Task: estimate the DFT-r2SCAN result for Pd₄La₃Ge₄ (Immm, #71).
Answer: average on-site harmonic force constant for lanthanum 74 N/m, average on-site harmonic force constant for palladium 89 N/m and average on-site harmonic force constant for germanium 117 N/m

Task: estimate the DFT-r2SCAN result for Ag₆V₂O₁₃As₂ (C2/c, #15).
Answer: average on-site harmonic force constant for silver 60 N/m, average on-site harmonic force constant for vanadium 609 N/m, average on-site harmonic force constant for arsenic 718 N/m and average on-site harmonic force constant for oxygen 231 N/m

Task: estimate the DFT-r2SCAN result for BaZnO2 (Cmcm).
Answer: average on-site harmonic force constant for barium 109 N/m, average on-site harmonic force constant for zinc 171 N/m and average on-site harmonic force constant for oxygen 131 N/m

Task: estimate the DFT-r2SCAN result for Ta₂SrBaO₇ (Immm, #71).
Answer: average on-site harmonic force constant for barium 98 N/m, average on-site harmonic force constant for strontium 116 N/m, average on-site harmonic force constant for tantalum 507 N/m and average on-site harmonic force constant for oxygen 207 N/m

Q: What does r²SCAN+rVV10 give for ZrScAgSe₄ (Imma, #74)?
A: The average on-site harmonic force constant for silver is 64 N/m, the average on-site harmonic force constant for scandium is 113 N/m, the average on-site harmonic force constant for zirconium is 131 N/m and the average on-site harmonic force constant for selenium is 115 N/m.

Task: estimate the DFT-r2SCAN result for PbCa₃H₂ (Cmcm, #63).
Answer: average on-site harmonic force constant for calcium 76 N/m, average on-site harmonic force constant for lead 54 N/m and average on-site harmonic force constant for hydrogen 57 N/m

Task: estimate the DFT-r2SCAN result for CaIr2O6 (P-31m).
Answer: average on-site harmonic force constant for calcium 97 N/m, average on-site harmonic force constant for iridium 653 N/m and average on-site harmonic force constant for oxygen 223 N/m

Q: What does r²SCAN+U give for YMn₃B₄O₁₂ (R3, #146)?
A: The average on-site harmonic force constant for yttrium is 198 N/m, the average on-site harmonic force constant for manganese is 308 N/m, the average on-site harmonic force constant for boron is 604 N/m and the average on-site harmonic force constant for oxygen is 331 N/m.

Task: estimate the r²SCAN+rVV10 result for europium(II) iodide (EuI₂) (P2₁/c, #14).
Answer: average on-site harmonic force constant for europium 58 N/m and average on-site harmonic force constant for iodine 46 N/m

Task: estimate the r²SCAN+rVV10 result for TiBa₂Se₄ (P2₁/m, #11).
Answer: average on-site harmonic force constant for barium 58 N/m, average on-site harmonic force constant for titanium 282 N/m and average on-site harmonic force constant for selenium 99 N/m

Q: What does DFT-r2SCAN give for y-yttrium pyrosilicate?
A: The average on-site harmonic force constant for yttrium is 224 N/m, the average on-site harmonic force constant for silicon is 751 N/m and the average on-site harmonic force constant for oxygen is 303 N/m.

Q: What does r²SCAN+U give for Cu2GaCrO4 (P-3m1)?
A: The average on-site harmonic force constant for copper is 170 N/m, the average on-site harmonic force constant for gallium is 281 N/m, the average on-site harmonic force constant for chromium is 369 N/m and the average on-site harmonic force constant for oxygen is 260 N/m.

Task: estimate the r²SCAN+U+rVV10 result for Co₂TeO₃Cl₂ (P2₁/m, #11).
Answer: average on-site harmonic force constant for cobalt 155 N/m, average on-site harmonic force constant for tellurium 436 N/m, average on-site harmonic force constant for chlorine 71 N/m and average on-site harmonic force constant for oxygen 218 N/m

Task: estimate the DFT-r2SCAN result for BiCaO₂Cl (P2₁/m, #11).
Answer: average on-site harmonic force constant for calcium 118 N/m, average on-site harmonic force constant for bismuth 259 N/m, average on-site harmonic force constant for oxygen 167 N/m and average on-site harmonic force constant for chlorine 40 N/m

Q: What does r²SCAN+rVV10 give for C8H7BrO (Cc)?
A: The average on-site harmonic force constant for carbon is 773 N/m, the average on-site harmonic force constant for hydrogen is 227 N/m, the average on-site harmonic force constant for oxygen is 451 N/m and the average on-site harmonic force constant for bromine is 133 N/m.

Task: estimate the DFT-r2SCAN result for Ga₂NiSm (Cmmm, #65).
Answer: average on-site harmonic force constant for samarium 89 N/m, average on-site harmonic force constant for nickel 131 N/m and average on-site harmonic force constant for gallium 115 N/m

Q: What does r²SCAN+rVV10 give for C₃H₅AgOS₂ (P2₁/c, #14)?
A: The average on-site harmonic force constant for silver is 54 N/m, the average on-site harmonic force constant for hydrogen is 228 N/m, the average on-site harmonic force constant for carbon is 716 N/m, the average on-site harmonic force constant for oxygen is 455 N/m and the average on-site harmonic force constant for sulfur is 211 N/m.

Q: What does DFT-r2SCAN give for Zr₃Ge (P4₂/n, #86)?
A: The average on-site harmonic force constant for zirconium is 124 N/m and the average on-site harmonic force constant for germanium is 153 N/m.

Task: estimate the r²SCAN+rVV10 result for ordered W₀.₈₇₅Mo₀.₁₂₅Se₂ (P6̄m2, #187).
Answer: average on-site harmonic force constant for tungsten 374 N/m, average on-site harmonic force constant for molybdenum 366 N/m and average on-site harmonic force constant for selenium 203 N/m

Task: estimate the DFT-r2SCAN result for Rb₂BaPt₂C₈N₈ (P4/mmm, #123).
Answer: average on-site harmonic force constant for rubidium 20 N/m, average on-site harmonic force constant for barium 76 N/m, average on-site harmonic force constant for platinum 433 N/m, average on-site harmonic force constant for carbon 746 N/m and average on-site harmonic force constant for nitrogen 626 N/m

Task: estimate the DFT-r2SCAN result for Pd₉Mn₇ (I4/mmm, #139).
Answer: average on-site harmonic force constant for manganese 110 N/m and average on-site harmonic force constant for palladium 129 N/m

Q: What does r²SCAN+rVV10 give for Cd3BeSe4 (P-43m)?
A: The average on-site harmonic force constant for cadmium is 94 N/m, the average on-site harmonic force constant for beryllium is 92 N/m and the average on-site harmonic force constant for selenium is 127 N/m.

Q: What does r²SCAN+rVV10 give for MgMnGa4Se8 (P-4)?
A: The average on-site harmonic force constant for magnesium is 100 N/m, the average on-site harmonic force constant for manganese is 102 N/m, the average on-site harmonic force constant for gallium is 159 N/m and the average on-site harmonic force constant for selenium is 130 N/m.

Q: What does DFT-r2SCAN give for BaO₃ (Aea2, #41)?
A: The average on-site harmonic force constant for barium is 104 N/m and the average on-site harmonic force constant for oxygen is 201 N/m.

Q: What does DFT-r2SCAN give for Tb₂BaO₄ (Pnma, #62)?
A: The average on-site harmonic force constant for barium is 118 N/m, the average on-site harmonic force constant for terbium is 227 N/m and the average on-site harmonic force constant for oxygen is 133 N/m.

Task: estimate the DFT-r2SCAN result for RuIr3O8 (Immm).
Answer: average on-site harmonic force constant for ruthenium 523 N/m, average on-site harmonic force constant for iridium 660 N/m and average on-site harmonic force constant for oxygen 305 N/m

Task: estimate the r²SCAN+U result for Sr4FeRuO8 (Cmmm).
Answer: average on-site harmonic force constant for strontium 111 N/m, average on-site harmonic force constant for iron 244 N/m, average on-site harmonic force constant for ruthenium 590 N/m and average on-site harmonic force constant for oxygen 161 N/m

Task: estimate the DFT-r2SCAN result for actinium (Ac) (Fm3̄m, #225).
Answer: average on-site harmonic force constant for actinium 30 N/m

Task: estimate the r²SCAN+rVV10 result for ordered BaTe₀.₂S₀.₈ (C2/m, #12).
Answer: average on-site harmonic force constant for barium 70 N/m, average on-site harmonic force constant for tellurium 74 N/m and average on-site harmonic force constant for sulfur 56 N/m

Q: What does DFT-r2SCAN give for BaSnTeO6 (P312)?
A: The average on-site harmonic force constant for barium is 84 N/m, the average on-site harmonic force constant for tin is 442 N/m, the average on-site harmonic force constant for tellurium is 735 N/m and the average on-site harmonic force constant for oxygen is 226 N/m.

Task: estimate the DFT-r2SCAN result for InPdTh (P6̄2m, #189).
Answer: average on-site harmonic force constant for thorium 104 N/m, average on-site harmonic force constant for palladium 75 N/m and average on-site harmonic force constant for indium 106 N/m

Task: estimate the r²SCAN+U result for MgMn2O4 (I41/a).
Answer: average on-site harmonic force constant for magnesium 179 N/m, average on-site harmonic force constant for manganese 323 N/m and average on-site harmonic force constant for oxygen 206 N/m